Calculated properties

Q: What does r2SCAN+rVV10 give for Si0.5Ge0.5(100), with OH on each dimer's Si and H on its Ge, on alternate sides of the row, after replacing 0.8 OH per nm² by Cl (1.23 nm² slab cell) (remark: one random arrangement of the alloy)?
A: The back-bond scission count per cell is 0.0.

Task: estimate the r²SCAN result for an O atom (bonded to 2 In and 3 Zn; 3.86 Å from the defect) at interstitial H (charge +1; as a hydroxyl; nearest metals Zn at 2.5 Å, In at 2.6 Å, Zn at 2.6 Å, Zn at 2.6 Å and Zn at 2.6 Å) in In-Zn-O in the amorphous phase (In:Zn at. ratio 1:3) (remark: not checked against measurements; a learned potential made the glass; without the cell's charged background, about 0.2 eV higher per unit of positive charge; with the core hole its sign may differ).
Answer: initial-state chemical shift of the O 1s binding energy from its mean in the defect-free film 0.51 eV and initial-state contribution to the O 1s binding energy shift, referenced to the same atom with no defect present 0.22 eV

Q: What does HSE06 ΔSCF on r2SCAN+rVV10 geometries give for a C atom (in C8H26N4Zr; bonded to 3 H and N; one of 8 alike) of reacted Zr(NMe2)4 (turned into C8H26N4Zr (with H2 from the slab, on O)) on (0001)-oriented 4H-SiC with a single OH attached to every outermost silicon atom (adsorbed at an areal density of 1.02/nm²) (remark: its lab check passed, but had no case like this; an idealized termination; other products may be lower)?
A: The C 1s XPS binding energy referred to the vacuum level of the surface before adsorption and calibrated to a single measured peak is 290.41 eV and the C 1s core-level shift with respect to the substrate line is 2.56 eV.

Task: estimate the PBE0-D3(BJ) result for gaseous Rh(CO)4.
Answer: interatomic distance between the central rhodium atom and the carbon atom of the ligand 1.929 angstrom, IAO charge on the central Rh 0.47 e and QTAIM atomic charge q(Rh) at the central atom 0.48 e

Q: What does r2SCAN on r2SCAN+rVV10 geometries give for a surface N atom (bonded to 2 Si, and to Al of the adsorbate; 0.3 Å below the adsorbate-free surface's top heavy atom) beside intact adsorbed AlCl3 on bare β-Si3N4(0001) (coverage 0.67 per nm²) (remark: the surface is metastable, as it has a lower form; at best metastable, as a reacted form is lower)?
A: The initial-state Bader charge of N (no core hole) is -2.31 e and the Bader charge of N with the core hole (hole charge included) is -1.71 e.

Task: estimate the ωB97X-D3(BJ) result for gaseous BMe3(PH3)⁻ (doublet, in loosely held pieces, anion of: trimethyl(phosphine)boron) (remark: the ion is at best metastable).
Answer: zero-point energy 3.724 eV

Q: What does detailed balance with unit sticking on optB88-vdW//rev-vdW-DF2 give for AlH2I on Al-terminated Al3Ta(110) (remark: the same calculation in rev-vdW-DF2 missed its lab check on binding energies)?
A: The log₁₀ of the desorption rate coefficient in s⁻¹ at 200 °C is -5.3, the log₁₀ of the desorption rate coefficient in s⁻¹ at 300 °C is -1.4 and the log₁₀ of the desorption rate coefficient in s⁻¹ at 400 °C is 1.4.

Task: estimate the HSE06-D3//r2SCAN+rVV10 result for MoF6 adsorbed on amorphous Al2O3 with 7.2 F per nm² (coverage 0.90 per nm², reacted: MoOF6 (with O from the surface, on Al)) (remark: not checked against measurements; one small patch, and a learned potential made the glass; the surface is metastable, as it has a lower form; other products may be lower).
Answer: reaction energy for chemisorption from the gas, with reaction at the surface (negative = exothermic) -2.53 eV

Task: estimate the r2SCAN on r2SCAN+rVV10 geometries result for S-site-doped 2H-WS2 (P63/mmc) with an atomic ratio P/(S + P) of 1.56% (5.7×10²⁰ cm⁻³) (bulk layered structure, periodically repeated neutral impurities, r2SCAN+rVV10 lattice of the pure host, spin-orbit coupling not included) (remark: not checked against measurements).
Answer: Fermi level position below the VBM in a rigid-band model of the undoped host with the same number of holes 0.357 eV and DOS(E_F) of the pristine host under equivalent rigid-band hole doping 2.6e+21 per eV per cm³

Task: estimate the a mean-field microkinetic model on rev-vdW-DF2 (worse than guessing on published processes) result for thermal ALD of WSi2 on Si-terminated tetragonal WSi2(112) from WBr5, then Si2H6 (doses: 10 Pa for 2 s then 100 Pa for 10 s, with 5 s purges) (remark: this model missed its lab check; growth from the precursor alone may be false; some by-products' volatility is assumed; saturation is unsure, as dense layers rebuild the surface; rests on which adsorbates are assumed to crowd each other; by-products leave only because the model's crowding weakens their binding; a dose's limit may be the assumed depth at some temperatures; near this end, growth may be false, as it's under a layer whose volatility is assumed).
Answer: minimum temperature of the ALD window, scanned from 50 to 400 °C 200 °C

Task: estimate the RPBE//rev-vdW-DF2 result for the surface reaction CH3C(CH)NCCHN_ads → CH3C(C)NCCHN_ads + H_ads on CoAl(110), Al/Co termination.
Answer: E_a from the adsorbed reactant 0.20 eV

Q: What does RPBE ΔSCF on r2SCAN+rVV10 geometries give for a surface Si atom (bonded to 3 Co and 3 Si, and to C of the adsorbate; 0.1 Å below the adsorbate-free surface's top heavy atom) beside intact adsorbed CF3 on clean CoSi2(111) surface with Si–Co–Si trilayer termination (adsorbed at an areal density of 0.91/nm²) (remark: its lab check passed, but had no case like this; at best metastable, as a reacted form is lower)?
A: The Si 2p3/2 core-level binding energy relative to E_F (calibrated against one experimental peak) is 99.14 eV and the Si 2p3/2 core-level shift with respect to the substrate line is -0.36 eV.

Task: estimate the LDA result for an antiparallel PtSe2 bilayer undergoing an interlayer translation from the AbC AcB to the AbC BaC registry (stacking listed bottom to top, anions in uppercase) (remark: not checked against measurements).
Answer: shear DW energy (FK model) 1.038 eV/nm, energy per unit length of a tensile strain soliton (FK model) 1.726 eV/nm and tensile soliton width (Frenkel-Kontorova model) 4.11 nm

Task: estimate the optB86b-vdW result for a 4-layer stack of MoS2 in AbA CaC BcB CbC stacking (sites lettered from the bottom, anions in capitals) (remark: not checked against measurements).
Answer: lattice constant (fixed at the monolayer value) 3.161 angstrom, layer-layer binding energy per vdW interface 25.26 meV/Å^2, potential step (top vacuum minus bottom vacuum) 118.5 mV and out-of-plane 2D polarisation (positive upwards) 1.049 pC/m

Task: estimate the r2SCAN+rVV10 result for the reaction O-H* + TaCl5 → O-TaCl4* + HCl (first ligand exchange) on hydroxylated monoclinic HfO2(001), with 7.6 bridging OH per nm² (1.06 nm² cell).
Answer: zero-point energy correction to the activation energy from the adsorbed state -0.13 eV, ΔE_ZPE of the TS with respect to the separated reactants -0.10 eV and ZPE correction to the adsorption energy of the unreacted adsorbed state 0.03 eV

Task: estimate the PBEsol (partly with r2SCAN force constants) + T-matrix and Boltzmann transport result for a substitutional Te dopant (Te_Si) in elemental silicon (1 × 10²⁰ cm⁻³ defects in the +1 charge state, 1 unpaired electron each, excluding scattering by free carriers) (remark: the same calculation in r2SCAN missed its lab check on dopants that give free carriers; leaves out scattering by the defect's spin or reorientation; from a small supercell, whose images affect the defect strongly; sensitive to a small gap between the defect's levels).
Answer: lattice thermal conductivity at 300 K with defect scattering from the mass difference only 62.5 W m⁻¹ K⁻¹ and phonon thermal conductivity at 300 K with defect-induced force-constant changes but no mass difference 81.6 W m⁻¹ K⁻¹